Computed values

Q: What does r2SCAN meta-GGA give for K4AgPu3O12 (space group Im-3m)?
A: The nearest neighbours (Pu–O) is 1.86 Å, the nearest neighbours (Ag–O) is 2.41 Å and the nearest neighbours (K–O) is 3.02 Å.

Task: estimate the r2SCAN meta-GGA result for V3MoRh4 (space group Pmma).
Answer: electrons per atom (filled shells, V 3d) 3.8, band centre from the Fermi level (filled shells, V 3d) -1.93 eV, electrons per atom (filled shells, Mo 4d) 5.2, band centre from the Fermi level (filled shells, Mo 4d) -2.77 eV, electrons per atom (filled shells, Rh 4d) 8.2 and band centre from the Fermi level (filled shells, Rh 4d) -3.23 eV

Task: estimate the r2SCAN meta-GGA result for Cu6 Hf1 Sc5 (space group #65).
Answer: interband ε2 (0.5 eV) 86, interband ε2 (0.75 eV) 45, interband ε2 (1 eV) 17, interband ε2 (1.25 eV) 10, interband ε2 (1.5 eV) 8.5 and interband ε2 (2 eV) 7.8

Q: What does r2SCAN meta-GGA give for B3 Eu4 Li1 N6 (space group #229)?
A: The sunlight absorbed by an opaque piece is 79 %, the daylight through a 10 nm film is 81 % and the mean interband ε2 from 800 to 2500 nm is 7.8.

Q: What does r2SCAN+SOC give for Ac1 Np1 O6 Rb2 (space group #225)?
A: The valence spin splitting is 0.00 meV, the valence spin splitting coefficient α is 0.00 eV Å, the conduction spin splitting is 0.00 meV and the conduction spin splitting coefficient α is 0.00 eV Å.

Q: What does r2SCAN meta-GGA give for Sr5Ir2Ga5 (space group C2/m)?
A: The resistivity times mean free path along worst axis is 46.7 ×10⁻¹⁶ Ω m².

Q: What does r2SCAN meta-GGA give for La5Zn4Sn (space group P4/mmm)?
A: The mean Bader charge (La) is 1.14 e, the mean Bader charge (Zn) is -1.11 e and the mean Bader charge (Sn) is -1.26 e.

Task: estimate the r2SCAN meta-GGA result for D023 MgAg3 (space group I4/mmm).
Answer: shear modulus 32.9 GPa, Young's modulus 87.7 GPa, Poisson ratio 0.33, density 8.29 g/cm³, hydrostatic bulk modulus 88.5 GPa and universal anisotropy index 1.8

Task: estimate the r2SCAN meta-GGA result for the 99Ru Mössbauer spectrum of Ru3Rh2Pt (space group C2/m).
Answer: mean isomer shift against Ru metal -0.02 mm/s

Task: estimate the r2SCAN meta-GGA result for YPt3Al2 (space group P63/mmc).
Answer: mean Bader basin volume (Y) 14.1 Å³, mean Bader basin volume (Pt) 25.4 Å³ and mean Bader basin volume (Al) 6.1 Å³

Q: What does r2SCAN meta-GGA give for Y3RhPd2InSn2 (space group Amm2)?
A: The interband ε2 (3 eV) is 16 and the interband ε2 (5 eV) is 7.3.

Task: estimate the r2SCAN+rVV10 result for Cl1 F4 Fr5 (space group #12).
Answer: nearest neighbours (Fr–F) 3.00 Å and nearest neighbours (Fr–Cl) 3.36 Å

Task: estimate the r2SCAN+U result for Ca1 Co2 Cu4 O14 Sr4 Y1 (space group #12).
Answer: site moments (Co) 2.62 μB

Q: What does r2SCAN meta-GGA give for Ag1 Hf4 In5 (space group #123)?
A: The plasma frequency is 4.68 eV, the rms Fermi velocity is 5.99 ×10⁵ m/s, the resistivity times mean free path is 14.3 ×10⁻¹⁶ Ω m², the lowest plasma frequency is 3.79 eV, the highest plasma frequency is 5.07 eV and the resistivity times mean free path along best axis is 12.3 ×10⁻¹⁶ Ω m².

Q: What does r2SCAN+rVV10 give for Ag1 I1 Te3 (space group #53)?
A: The mean Bader basin volume (Ag) is 22.5 Å³, the mean Bader basin volume (Te) is 35.5 Å³ and the mean Bader basin volume (I) is 41.6 Å³.

Q: What does r2SCAN meta-GGA give for Al2 V1 (space group #141)?
A: The states at the Fermi level is 0.45 per eV per atom.

Q: What does r2SCAN+rVV10 give for Hg1 Na2 Sb2 Sr1 (space group #26)?
A: The electron density of states mass is 0.065 m_e, the effective density of conduction states at 300 K is 4.2e+17 per cm³, the distance to the next conduction band is 0.34 eV, the hole mass is 0.32 m_e, the hole density of states mass is 0.93 m_e and the effective density of valence states at 300 K is 2.3e+19 per cm³.

Task: estimate the r2SCAN meta-GGA result for As1 Nb2 Zr1 (space group #63).
Answer: mean interband ε2 from 800 to 2500 nm 32

Q: What does r2SCAN meta-GGA give for Cu1 Pb1 Sm1 (space group #194)?
A: The mean Bader charge (Sm) is 1.52 e, the mean Bader charge (Cu) is -0.41 e and the mean Bader charge (Pb) is -1.11 e.

Task: estimate the r2SCAN meta-GGA result for β-TiFeH (space group #51) (remark: metallic, and in good metals electrons carry most of the heat).
Answer: bulk over shear modulus 1.51, longitudinal sound speed 6.51 km/s, transverse sound speed 3.86 km/s, mean sound speed 4.28 km/s, Debye temperature 596 K and minimum lattice thermal conductivity 1.7 W/(m K)

Q: What does r2SCAN meta-GGA give for Al2 Mg1 Pd9 (space group #123)?
A: The reflectance (450 nm) is 61 %, the reflectance (550 nm) is 65 %, the reflectance (633 nm) is 62 % and the reflectance (650 nm) is 60 %.

Q: What does r2SCAN meta-GGA give for Ba2 Mg3 Zn2 (space group #12)?
A: The mean Bader charge (Ba) is 1.02 e, the mean Bader charge (Mg) is 0.78 e and the mean Bader charge (Zn) is -2.18 e.

Task: estimate the HSE06 hybrid DFT result for Cr1 O2 Pt1 (space group #166).
Answer: sizes of the largest moments within atomic spheres (Cr) 2.43 μB

Task: estimate the r2SCAN meta-GGA result for B5 Ca1 Na1 O9 (space group #14).
Answer: mean Bader charge (Na) 0.90 e, mean Bader charge (Ca) 1.68 e, mean Bader charge (B) 2.43 e and mean Bader charge (O) -1.63 e